DFT results

Calculations on ZnIn3Ca [I4mm] with SevenNet-0 (machine-learned potential) yield a polycrystalline shear modulus in the Voigt-Reuss-Hill approximation of 5.40 GPa, an E_VRH of 15.46 GPa, an elastic tensor component C11 of 42.23 GPa, an elastic tensor component C12 of 37.70 GPa, an elastic tensor component C13 of 31.60 GPa and an elastic tensor component C33 of 54.89 GPa.